TaO₂I (Cmcm), 2D sheet, 2-layer stack by r2SCAN+D3(BJ) -> theoretical smallest direct gap 1.278 eV
TiNi₂ (P6₃/mmc), (101̄0)-oriented surface, 8.1 Å thick by HSE03 -> density of states within about 0.2 eV of the Fermi level 0.922 states/eV per atom
Ag₂CuSiS₄ (I4̄), Sb_{Si}, 1 in every 4 substituted by rVV10 -> density of states within about 0.4 eV of the Fermi level 0.543 states/eV per atom
Ba2CoZnN (P4/mmm) by PBEsol+DMFT -> largest lasting moment of a d shell in the paramagnet 0.634 μB, largest instantaneous moment of a d shell 1.640 μB
PtGeTe (P213), neutral Ge interstitial, 24-atom cell, from the pure elements by HSE06 (remark: doubtful: it includes the strain energy of another functional's geometry) -> formation energy 3.34 eV
ZrTi₅C₆ (C2/m) by HSE06 (remark: doubtful: it includes the strain energy of another functional's geometry) -> formation energy -0.98 eV/atom
ScSnTe (P4/nmm) by r2SCAN+SOC -> density of states within about 0.2 eV of the Fermi level 0.463 states/eV per atom
Ni₄Mn₃Fe (I4/mmm) by PBEsol -> formation energy 0.06 eV/atom
CrTi₂MoN₄ (P3m1), (112̄0)-oriented surface, 7.0 Å thick by PBEsol -> work function 3.78 eV
ordered ScTa₀.₅Nb₀.₅Ge, film with its surfaces parallel to the (001) planes, t ≈ 15 Å, outermost Sc atoms replaced with Zr by r2SCAN -> density of states within about 0.2 eV of the Fermi level 1.016 states/eV per atom
BaScAuTe₃ (Cmcm), (110)-oriented surface, 4.2 Å thick by LDA (remark: doubtful: the cells may differ in a second way, such as a distortion that only some of them made, so their differences needn't come from the stated change) -> theoretical band gap 0.48 eV
GeSbTe₃ (R3̄), 2D sheet, layer count 1 by r2SCAN+D3(BJ)-ATM -> ionization energy 5.07 eV
RuPdAl2 (Cmmm) by PBEsol+DMFT -> largest lasting moment of a d shell in the paramagnet 0.059 μB, largest instantaneous moment of a d shell 1.345 μB, mass enhancement of the quasiparticles 1.037
Ba₂OFAt (C2/m), V_{Ba}⁰ (3-fold site), supercell size: 30 atoms by PBEsol -> mean outward shift of the defect site's first shell of neighbours 0.588 Å, largest shift of a host atom 0.759 Å
NbWS₄ (R3m), Nb_{W}⁰ (site 1 of 2), supercell size: 36 atoms by GFN1-xTB (tight binding) -> density of states within about 0.4 eV of the Fermi level 0.653 states/eV per atom
HfRhCuZn (F4̄3m), Nb_{Hf}, 1 in every 8 substituted by r2SCAN -> density of states within about 0.4 eV of the Fermi level 0.610 states/eV per atom
CoNiZnGe (F4̄3m), (110)-oriented surface, 4.0 Å thick by r2SCAN+rVV10 -> net magnetic moment 0.47 μB/atom
Mg₄PdZn₂ (R3̄m) by PBEsol -> density of states within about 0.4 eV of the Fermi level 0.326 states/eV per atom
In₂Sn₂BiSb (P4̄m2) by PBEsol -> energy of mixing from InSnBi and InSnSb in the F-43m structure -1.066 meV/atom
LaIrSn₃ (I4mm) by PBEsol -> lowest optical phonon at the zone centre (negative if imaginary) 61.79 cm⁻¹
Hf₄AuGeN₂ (P6̄m2), V_{Au}⁰, supercell size: 32 atoms by r2SCAN+SOC -> density of states within about 0.4 eV of the Fermi level 0.396 states/eV per atom
Y₂Pt₂Sn (P4/mbm), (100)-oriented surface, 11.4 Å thick by LDA (remark: doubtful) -> density of states within about 0.2 eV of the Fermi level 0.498 states/eV per atom
GdPtP (P6̄m2), (112̄0)-oriented surface, 4.1 Å thick by PBEsol+SOC -> theoretical band gap 0.00 eV
ScTlGeBr₆ (P312), (112̄0)-oriented surface, 14.0 Å thick by r2SCAN+D3(BJ)-ATM+SOC -> ionization energy 6.65 eV
TaWSe₃Te (P6̄m2), V_{Ta}⁰, pure-element reservoirs, 36-atom supercell by r2SCAN+rVV10 -> formation energy 2.81 eV
ordered Mg₀.₅Zn₀.₅S (I4̄2d) by PBEsol -> volume 20.8 Å³/atom
orthorhombic EuCrO₃, (001)-oriented surface, 8.0 Å thick by PBEsol (remark: not the ground state) -> net magnetic moment 1.80 μB/atom
SrCu₂As₂, film with its surfaces parallel to the (100) planes, film thickness ~11 Å, plane indexed on the ordered lattice, Ag replacing the outermost Cu atoms by r2SCAN -> theoretical band gap 0.00 eV
Hf4ZrSe8Te2, sheet by PBEsol -> lattice constant a 3.716 Å, lattice constant b 16.39 Å, height between the outermost atoms 3.740 Å
Ta3Nb2Fe (Cmmm), (100) surface, 9.0 Å film by PBEsol -> net magnetic moment 0.05 μB/atom
MgYbGa4 (P-6m2), (11-20) surface, 10.9 Å film by SevenNet-0 (machine-learned potential) -> surface energy 0.69 J/m2
Cs2IrCl4Br2 (I4/mmm), (100) surface, 14.8 Å film by HSE12 -> net magnetic moment 0.11 μB/atom